Simulation summary

Q: What does DFT-r2SCAN give for AlCo$_{2}$Cu$_{4}$ (P1, no. 1)?
A: The volume is 12 A^3/atom.

Q: What does HISS give for Fe$_{5}$Co$_{2}$Pt (R3m, no. 160) (lattice fixed to that of Fe$_{5}$Co$_{2}$Ni)?
A: The theoretical energy gap is 0.0 eV.

Task: estimate the DFT-r2SCAN result for SrCaTi$_{4}$O$_{10}$ (P1, no. 1) (under biaxial strain of -3% in the (100) plane).
Answer: effective mass of electrons 1.22 mₑ

Q: What does DFT-PBEsol give for TiGeO4 (P-421m)?
A: The formation energy is -2.4 eV/atom.

Q: What does evGW0@r2SCAN give for Ga$_{5}$H$_{9}$ (I4mm, no. 107) (pressurized to 1 GPa)?
A: The theoretical energy gap is 4.3 eV.

Q: What does MVS give for W$_{3}$MoCu$_{2}$Co$_{10}$ (P4/mmm, no. 123)?
A: The density of states N(E) averaged over approximately E$_{F}$ ± 0.4 eV is 0.868 states/eV per atom, the spin polarization ratio near the Fermi energy is -43.31 % and the maximum atom-resolved spin moment is 1.595 Bohr magnetons.

Q: What does DFT-r2SCAN give for CoNiCu$_{3}$Al$_{5}$ (P4mm, no. 99)?
A: The volume is 12 A^3/atom.

Q: What does DFT-PBEsol give for Hf2FePtSb2 (I-42d) (+2.4% biaxial strain in the (001) plane) (remark: doubtful: two programs disagree under PBEsol)?
A: The effective mass of electrons is 1.01 mₑ.

Q: What does DFT-r2SCAN give for IrCuAl6 (P-6m2)?
A: The length of lattice vector a is 4.295 angstrom, the cell length c is 7.616 angstrom, the ρ is 5.700 g/cm3 and the mean nearest-neighbor separation is 2.488 angstrom.

Task: estimate the MACE-MPA-0 (machine-learned potential) result for Al3LuSc2O9 (P3m1).
Answer: volume 12 A^3/atom

Q: What does r2SCAN+D3(BJ) give for C$_{3}$IN (P2$_{1}$/m, no. 11) (lattice fixed to that of C$_{3}$BrN) (remark: doubtful)?
A: The directionally averaged hole effective mass (harmonic mean) is 1.185 mₑ.

Q: What does GFN1-xTB (tight binding) give for GaAl$_{4}$P$_{4}$As (I$\bar{4}$, no. 82)?
A: The polycrystalline shear modulus in the Voigt-Reuss-Hill approximation is 36.44 GPa, the Hill-averaged Young's modulus is 92.99 GPa, the single-crystal elastic constant C11 is 110.0 GPa, the single-crystal elastic constant C12 is 44.45 GPa, the single-crystal elastic constant C13 is 52.95 GPa and the single-crystal elastic constant C33 is 102.2 GPa.